First-principles data

A neutral Cu vacancy in stannite Cu2ZnSiS4 in I-42m was studied in r2SCAN meta-GGA, where its change of the net moment by a vacancy equals 0.00 μB.
ordered Mg0.75Zn0.25S in Pmn21, #31 was studied in r2SCAN meta-GGA, where its density equals 2.53 g/cm³, its energy above competing phases equals 24 meV/atom and its cohesive energy equals 3.77 eV/atom.
Al3PdNb2 in P63/mmc, #194 was studied in r2SCAN meta-GGA, where its bulk modulus equals 168 GPa.
SnBi2Te4 in R-3m, #166 was studied in the study of doping limits (r²SCAN+rVV10, against HSE06's band edges), where its n-type doping limit below the conduction-band bottom equals 0.29 eV and its p-type doping limit above the valence-band top equals 0.03 eV.
Sc2BaTe4 in Pnma, #62 was studied in r²SCAN+rVV10, where its density equals 5.49 g/cm³, its energy above competing phases equals -32 meV/atom and its cohesive energy equals 4.62 eV/atom.
Sr2La2O5 in C2/c was studied in r2SCAN meta-GGA, where its formation energy equals -3.31 eV per atom.
Within r2SCAN meta-GGA, lanthanum zinc pentaborate in P21/c, #14 is found to have a net magnetic moment of 0.00 μB per atom.
CrOF in Pmmn, #59 (scheme: MBD-FI, parts: layers) was studied in HSE06 without dispersion (on r²SCAN+U+rVV10's structures), where its exfoliation energy in HSE06 without a dispersion term equals -3.8 meV/Å².
the Al31Au(100) surface in Pm-3m, #221 was studied in r2SCAN meta-GGA, where its surface energy equals 1.06 J/m².
Within r2SCAN meta-GGA, AuPd2Cs2 in R-3m, #166 is found to have a formation energy of -0.18 eV per atom.
Within r²SCAN+U, the orthorhombic MoCaO3(110) surface (remark: with the H2O split) is found to have an adsorption energy of H2O on a metal or metalloid ion of -1.88 eV and an adsorption energy of H2O on a metal or metalloid ion less that of NH3 of -0.45 eV.
Within r2SCAN meta-GGA, the Sn3Zr5N(11-22) surface in P63/mcm, #193 is found to have a work function of 3.77 eV.
RuNb in Immm, #71 (spin-restricted) was studied in r2SCAN meta-GGA, where its density equals 10.21 g/cm³, its cohesive energy equals 6.67 eV/atom and its states at Fermi level equals 0.616 per eV per atom.
magnesium hexafluorotitanate in Fm-3m, #225 (spin-restricted) was studied in PBE0, where its formation energy equals -3.68 eV per atom.
Within r²SCAN+rVV10, the B2 MoTa(110) surface is found to have a surface energy of 3.23 J/m².
ordered MoTe1.5Se0.5 in P-6m2, #187 was studied in r²SCAN+rVV10, where its net magnetic moment equals 0.00 μB per atom.
Al2SiTe in I-42d, #122 was studied in HSE06 hybrid DFT, where its computed least direct gap equals 1.59 eV.
Within r²SCAN, against HSE06's band edges, Cr on Bi's site in Bi12SnO20 in I23 is found to have a defect's donor level, below the conduction-band bottom of 1.66 eV, a defect's acceptor level, above the valence-band top of 2.81 eV, a defect's deepest level, from the nearer band edge of 1.66 eV, a peak of the defect's emission of 0.69 eV and a defect's classical barrier to capture of 0.10 eV.
Within r2SCAN meta-GGA, Hf2AuSb3 in P-4m2 is found to have a volume of 22.7 Å³ per atom.
Co7Ba8O21 in Cc, #9 was studied in r²SCAN+U, where its bulk modulus equals 97 GPa.
Within r2SCAN meta-GGA, the InNiY(10-11) surface in P-62m, #189 (spin-restricted) is found to have a surface energy of 1.35 J/m².
YBa7O8 in Fm-3m, #225 was studied in r²SCAN+rVV10, where its formation energy equals -2.87 eV per atom.
Within r2SCAN meta-GGA, a neutral oxygen vacancy defect (v_O) in Nb7Ba8O24 in P-3m1, #164 is found to have a change of the net moment by a vacancy of 0.58 μB.
Within r2SCAN meta-GGA, Ti3MgN4 in Pm-3m, #221 is found to have a net magnetic moment of 0.00 μB per atom.